First-principles data

trigonal VTiZr2N4 in P3m1, using the Zr2TiNbN4 cell parameters / HSE06 / computed VBM–CBM gap: 0.00 eV
tetragonal MoVN in P4/nmm / r2SCAN+SOC / volume: 11.0 Å^3/atom
hexagonal RuWNbC in P-6m2 / HSE06 / D(E) averaged from about 0.2 eV below to about 0.2 eV above E_F: 0.445 states/eV per atom
Pt3Ni2Au in P4/mmm, at 7.5 GPa / PBEsol+SOC / net spin moment: 0.28 μ_B/atom
monoclinic SbSe5 in P2/m / r2SCAN+SOC / computed VBM–CBM gap: 0.00 eV
orthorhombic Mo4Ti3Ta in Pmmm / HSE06 / heat of formation: 0.00 eV atom⁻¹
ferroelectric TaLiO3, under an applied pressure of 15 GPa / r²SCAN (remark: without LO-TO splitting) / highest optical phonon frequency at Γ: 959 cm-1
rhombohedral AlCoIrTa in R3m, -1% equibiaxial strain in (110) / HSE06 / largest local spin magnetic moment μ_spin: 1.803 Bohr magnetons
rhombohedral CuPd3Ca2 in R-3m / r²SCAN / (ρλ)_c: 15.31 10⁻¹⁶ Ω m²
orthorhombic Al5AsSb4 in Imm2, under an applied pressure of 1 GPa / PET-MAD-S 1.6 (machine-learned potential) / volume: 27.6 Å^3/atom
BaMnSnSb in Cmcm / r²SCAN / heat of formation: -0.58 eV atom⁻¹
rhombohedral PbIn2CaBr6 in R3, [0001] axis strained uniaxially by -3% / PBEsol / lowest zone-center optical phonon frequency (negative if imaginary): 35.06 cm-1 / average high-frequency dielectric constant: 4.523 / static refractive index n(0) averaged over directions: 2.127 / optical anisotropy Δn (n_e − n_o): -0.070